isolated system of one neutral barium atom and one neutral platinum atom, lowest electronic state found, classical scattering by the repulsive part of the potential, by centre-of-mass energy
functional: scalar-relativistic Hartree-Fock
remark: not checked against measurements
momentum-transfer cross section (at 100 eV): 5.72 Å²
momentum-transfer cross section (at 300 eV): 3.87 Å²
momentum-transfer cross section (at 1000 eV): 2.29 Å²
momentum-transfer cross section (at 3000 eV): 1.29 Å²

Rh (rhodium metal) in Fm-3m, No. 225, (111) CTB, under 3% compressive strain along the plane's normal, counting the work against that constant stress
functional: LDA on r2SCAN geometries
remark: not checked against measurements
fault energy: 108 mJ/m²

gas-phase DEA reaction BeBr2 + e⁻ → BeBr⁻ + Br
functional: PBE0-D3(BJ)//ωB97X-D3(BJ)
remark: not checked against measurements
thermochemical threshold energy at 0 K: 3.58 eV

O vacancy near the amorphous-Al2O3/bixbyite-In2O3(001) interface, 2.4 Å into the bixbyite In2O3 from interface 1, total charge 0, reaction: the O vacancy + H2 → 2 H on its cations
functional: r2SCAN+rVV10
remark: one path at one site in one model; the products have a lower arrangement; not checked against measurements
reverse barrier: 1.30 eV
reaction energy (final less initial state): -0.89 eV

the reaction SiClOC(CH3)(CHC(CH3)(O))* → SiOC(CH3)(CHC(CH3)(O))* + Cl* on Si-terminated PtSi(011) (axes b < a < c)
functional: optB88-vdW//rev-vdW-DF2
remark: the same calculation in rev-vdW-DF2 missed its lab check
activation barrier from the adsorbed reactant: 0.45 eV

gas-phase reaction HfCl4 + cyclo[NHSiH2NHSiH2] → Hf(cyclo[NSiH2NHSiH2])Cl3 + HCl, second reactant: a molecular model of a silazane ring of two Si; surface modeled: silicon nitride
functional: transition-state theory with Eckart tunneling on CCSD(T)//ωB97X-D3(BJ)
remark: not checked against measurements; a structure keeps a stray imaginary mode; its basis overbinds saddles with such heavy atoms, so the barrier is probably too low
log10 of the rate constant in cm³ molecule⁻¹ s⁻¹ (100 °C, high-pressure limit): -20.3
log10 of the rate constant in cm³ molecule⁻¹ s⁻¹ (200 °C, high-pressure limit): -19.1
log10 of the rate constant in cm³ molecule⁻¹ s⁻¹ (300 °C, high-pressure limit): -18.3
log10 of the rate constant in cm³ molecule⁻¹ s⁻¹ (400 °C, high-pressure limit): -17.7

SrHfO3 perovskite, (001) film at +2% biaxial strain, space group Pnma, pseudocubic axes a ≤ b, single domain at 0 K and fixed strain
functional: GGA-PBEsol
remark: not checked against measurements
lowest principal static permittivity: 28.3
middle principal static permittivity: 35.2
highest principal static permittivity: 49.4

isolated system of one neutral neon atom and one neutral osmium atom, lowest electronic state found, relative to the separate atoms
functional: scalar-relativistic PBE0
remark: not checked against measurements
interaction energy (0.25 Å apart): 7264.4 eV
interaction energy (0.3 Å apart): 4651.3 eV
interaction energy (0.35 Å apart): 3097.0 eV
interaction energy (0.4 Å apart): 2147.9 eV
interaction energy (0.45 Å apart): 1535.1 eV
interaction energy (0.5 Å apart): 1116.0 eV

a-InZnO (In:Zn = 5:1), In atom (neighbours O at 2.04, 2.04, 2.05 and 2.06 Å; H at 2.10 Å; nearest metal Zn at 3.10 Å; 2.1 Å from the defect) at interstitial H (charge 0; as H on metal; nearest metals Zn at 1.7 Å, In at 2.1 Å, In at 3.0 Å, In at 3.1 Å and In at 3.2 Å)
functional: LAK on r2SCAN geometries
remark: a learned potential made the glass; the structure isn't a minimum in HSE06; the isotropic part lacks core polarization; this form is never the stable one in HSE06
isotropic ¹¹⁵In hyperfine coupling: -188 MHz
principal ¹¹⁵In hyperfine value (smallest in size): -174 MHz
principal ¹¹⁵In hyperfine value (middle in size): -193 MHz
principal ¹¹⁵In hyperfine value (largest in size): -197 MHz

silanol-terminated SiO2 (α-cristobalite, (101) face) with 4.9 single ≡Si–OH sites per nm², C atom (in C2F3O2; bonded to 3 F and C) of the adsorbed product of the step OH* + CF3COOH → O2CCF3* + H2O, coverage 0.61 per nm²
functional: HSE06 ΔSCF on r2SCAN+rVV10 geometries
remark: its lab check passed, but had no case like this; the product may have lower forms
core-level C 1s binding energy (from the vacuum level of the adsorbate-free surface, calibrated to one measured line): 298.75 eV

wurtzite ZnO with Cd on 25% of the cation sites, (0001) film at +2% biaxial strain, one quasi-random Zn36Cd12O48 cell, single domain
functional: LDA
remark: not checked against measurements; the gap is narrow, which makes responses unsure
elastic constant C11: 194 GPa
elastic constant C12: 123 GPa
elastic constant C13: 110 GPa
elastic constant C33: 161 GPa
elastic constant C44: 35 GPa

gas-phase dissociative electron attachment e⁻ + SiF3(SMe) → SiF3⁻ + SMe
functional: r2SCAN-D4//ωB97X-D3(BJ)
remark: not checked against measurements
thermochemical threshold energy at 0 K: 1.66 eV